ordered Ge0.5Sn0.5Se0.5Te0.5 (space group P4/mmm) by PBE => ρ 5.989 g/cm^3, mean distance to the closest neighbouring atom 3.006 Å, lattice parameter a 4.251 Å, lattice parameter c 6.105 Å, ⟨dNN⟩ (Ge site, 6-fold coordination) 3.021 Å
LiIn (space group R-3m) by PBEsol => ρ 4.877 g/cm^3, mean distance to the closest neighbouring atom 3.005 Å, lattice parameter a 3.168 Å, lattice parameter c 14.31 Å, ⟨dNN⟩ (In site, 12-fold coordination) 3.087 Å [expt.: LiIn (Fd-3m): density 5.158 g/cm³ (single crystal, 293 K)]
MgFeSn2H6 (space group Amm2) by PBE => ρ 4.533 g/cm^3, mean distance to the closest neighbouring atom 1.686 Å, lattice parameter a 5.359 Å, lattice parameter b 3.219 Å, lattice parameter c 13.74 Å, ⟨dNN⟩ (Fe site, 4-fold coordination) 1.661 Å
PbHfO3 (lead hafnium oxide) (space group I4/mcm) by r²SCAN => ρ 10.44 g/cm^3, mean distance to the closest neighbouring atom 2.190 Å, lattice parameter a 5.768 Å, lattice parameter c 8.296 Å, shortest Pb nearest-neighbor distance 2.652 Å
Au (space group Fm-3m) by PBE => ρ 18.21 g/cm^3, mean distance to the closest neighbouring atom 2.939 Å, lattice parameter a 4.157 Å, ⟨dNN⟩ (Au site, 12-fold coordination) 2.939 Å [expt.: density 19.3 g/cm³ (fc cubic, 293 K), a = 4.1 Å (fcc, 298 K)]
TiTaO4 (space group I-4m2) by PBE => ρ 6.370 g/cm^3, mean distance to the closest neighbouring atom 2.007 Å, lattice parameter a 3.928 Å, lattice parameter c 9.894 Å, ⟨dNN⟩ (Ta site, 6-fold coordination) 2.004 Å
AgSe (space group C2/c) by PBEsol => ρ 7.283 g/cm^3, mean distance to the closest neighbouring atom 2.529 Å, lattice parameter a 6.421 Å, lattice parameter b 4.346 Å, lattice parameter c 6.421 Å, cell angle beta (conventional cell) 108.0 deg
Ta6CN2 (space group P-31m), ordering with P-31m symmetry, 67% of pairs unlike by r²SCAN => ρ 15.40 g/cm^3, mean distance to the closest neighbouring atom 2.162 Å